Simulation summary

## ordered In0.2Ga0.8P0.4Sb0.6 [Cm, No. 8]
DFT-r2SCAN results
unit cell dimension a: 7.229 Å
length of lattice vector b: 21.19 Å
lattice parameter c: 4.193 Å

## V2MoGe2 [P4/mbm, No. 127]
DFT (LDA) results
formation energy: -0.22 eV atom⁻¹

## Hf4NbMoN6 [Amm2]
DFT-PBEsol results
formation energy: -1.52 eV atom⁻¹

## Ti3Ru3Ni2Al2 [Amm2, No. 38]
r2SCAN+rVV10 results
formation energy: -0.71 eV atom⁻¹

## BaMg2Au2 [I4/mmm], neutral Au vacancy, 25-atom cell, from the pure elements
PET-MAD-S 1.6 (machine-learned potential) results
formation enthalpy: 1.87 eV

## Cd4ZnHgTe6 [P1, No. 1]
DFT-PBEsol results
formation energy: -0.34 eV atom⁻¹

## Mg2ZnS3 [Cc, No. 9], Bi dopant on a Mg site (site 2 of 2), 1 in every 12 substituted
DFT-PBEsol results
remark: doubtful
computed max. energy gap near EF: 1.306 eV

## SiBiTe3 [R-3, No. 148]
r2SCAN+D3(BJ) results
volume per atom: 33.6 Å3/atom